Computed values

an O vacancy with added H near the interface of amorphous SiO2 on amorphous InGaZnO4 (model 2), 0.5 Å into the amorphous SiO2 from interface 2 by HSE06 (remark: one site in one model; the passivant doesn't stay bonded at the defect; its depth differs with its charge; this method missed its lab check) => transition level above valence band of amorphous InGaZnO4 (+3/+1) 2.22 eV